Simulation summary

Within r2SCAN, the Y-Ru-Zn compound YRuZn in Pnma, No. 62 is found to have an E_form of -0.32 eV atom⁻¹. La₅B₂O₂N₄ in C2/m, No. 12 was studied in r2SCAN, where its average atomic basin volume of lanthanum from Bader analysis equals 20.0 Å³, its average atomic basin volume of boron from Bader analysis equals 5.7 Å³, its average atomic basin volume of oxygen from Bader analysis equals 14.7 Å³ and its average atomic basin volume of nitrogen from Bader analysis equals 14.3 Å³. barium palladium tin silicide (BaPdSnSi₂) in I4mm, No. 107 was studied in r2SCAN, where its shear modulus equals 39.0 GPa, its E-modulus equals 99.4 GPa, its negative ratio of transverse to axial strain equals 0.28, its D_calc equals 6.17 g/cm³, its bulk modulus of elasticity equals 73.8 GPa and its universal anisotropy index (5G_V/G_R + K_V/K_R − 6) equals 0.12. Within r2SCAN, the Tb-Pd-Tl compound TbPdTl in P6̄2m, No. 189 is found to have a shear modulus of 29.9 GPa, an E-modulus of 81.0 GPa, a negative ratio of transverse to axial strain of 0.35, a D_calc of 11.7 g/cm³, a bulk modulus of elasticity of 92.0 GPa and a universal anisotropy index (5G_V/G_R + K_V/K_R − 6) of 0.20. thallium beryllium plutonium fluoride (TlBe₂PuF₈) in P1̄, No. 2 was studied in r2SCAN+U, where its width of the fully spin-polarized energy window below the VBM equals 2.03 eV and its CBM offset between the two spin channels equals 1.47 eV. C₃H₁₈N₃Na₃O₉S₃ in R3̄, No. 148 was studied in r2SCAN+rVV10, where its effective hole mass along the crystallographic c axis equals 16 mₑ. sodium thallium bromide (Na₂Tl₃Br₅) in C2/m, No. 12 was studied in HSE06, where its calculated band gap equals 3.17 eV. NpCs₂Cl₄F₂ in C2/m, No. 12 was studied in HSE06, where its calculated band gap equals 3.94 eV. the Ru-Al compound RuAl₆ in Cmcm, No. 63 was studied in r2SCAN, where its spectral reflectance R(λ) at 450 nm equals 60 %, its spectral reflectance R(λ) at 550 nm equals 60 %, its spectral reflectance R(λ) at 633 nm equals 59 % and its spectral reflectance R(λ) at 650 nm equals 59 %. thallium iron vanadium fluoride (Tl₂FeVF₆) in I4/mmm, No. 139 was studied in r2SCAN+U shifted to the HSE06 gap, where its calculated onset–gap separation (E_onset − E_gap) equals 1.00 eV, its direct-transition absorption onset at α = 10 × 10⁴ cm⁻¹ equals 3.47 eV, its α at 589 nm (direct transitions only) equals 0.00 per μm and its ideal solar cell efficiency η (thickness L = 0.5 μm, direct absorption) equals 2.4 %. Within r2SCAN, the Ca-Sc-Ga compound CaSc₂Ga₄ in Immm, No. 71 is found to have a magnitude of the Sc quadrupole coupling constant of 6.43 MHz and a highest NQR transition frequency for Sc of 1.37 MHz. Within r2SCAN, the La-Au-Zn compound LaAuZn₂ in Amm2, No. 38 is found to have a distance between nearest zinc atoms of 2.57 Å, an Au–Zn nearest-neighbor distance of 2.75 Å and a La–Zn nearest-neighbor distance of 3.05 Å.